DFT results

a-InGaZnO4 model prepared by cooling at 270 K/ps, H atom (neighbours In at 1.76 Å (which has 4 O), Zn at 2.10 Å (4 O); nearest O at 2.50 and 2.60 Å) at interstitial H (charge -1; as H on metal; nearest metals In at 1.8 Å, Zn at 2.1 Å, In at 2.8 Å, Ga at 3.1 Å and Zn at 3.3 Å) by DFT (r2SCAN) (remark: such values missed their lab check, which had only other elements; a learned potential made the glass; usually not the lowest form at this charge; includes a lasting rearrangement of the glass) => ²H QCC (C_Q) 0.063 MHz, η_Q 0.09